DFT results

Crystal, Case, Theory, Remark, Result
free-standing (010) slab of polar orthorhombic (Pca21) HfO2 with 6 cation layers, "polar c axis, 2 O adsorbed as peroxide per 26 Å² cell on each surface", one-shot HSE06 on r2SCAN+rVV10 orbitals and geometries, this method missed its lab check; the k-mesh can miss a band edge, depth of the bulk valence band maximum below the higher of the two surface vacuum levels 10.31 eV; ionization energy from the bulk VBM at the surface with the lower vacuum level 9.01 eV
free-standing (110) slab of polar orthorhombic (Pca21) Hf0.5Zr0.5O2 with 8 cation layers, "polar c axis, alternating Hf/Zr planes, 3 × (O → 2 F) per 37 Å² surface cell on each side", one-shot HSE06 on r2SCAN+rVV10 orbitals and geometries, this method missed its lab check; it may have no barrier to the lower form; only metastable; the k-mesh can miss a band edge, mean bulk-based ionization potential (IP) of the top and bottom surfaces 10.58 eV
a free-standing (10-10) film of 6 cation layers cut from wurtzite (P63mc) ZnO, "2×1 cell, with 2 HF taken up on each face per 34 Å² cell", r2SCAN+rVV10, not checked against measurements; sensitive to the arrangement of H; the k-mesh can miss a band edge, ionization energy averaged over both surfaces 8.14 eV; average electron affinity (EA) of the top and bottom surfaces 6.57 eV; calculated band gap (counting any surface states) 1.57 eV
freestanding (111)-oriented monoclinic ZrO2 (P21/c) thin film with a thickness of 8 cation layers, "pristine surfaces, 2D lattice optimized, areas of the initial as-cut cell", r2SCAN+rVV10, the same calculation in HSE06 missed its lab check; the k-mesh can miss a band edge, mean bulk-based ionization potential (IP) of the top and bottom surfaces 7.23 eV
unsupported (100) thin film of I41/amd anatase TiO2 with a thickness of 3 metal-atom layers, clean surface, HSE06 on r2SCAN+rVV10 geometries, this method missed its lab check; it may have no barrier to the lower form; only metastable; the k-mesh can miss a band edge, mean bulk-based ionization potential (IP) of the top and bottom surfaces 7.75 eV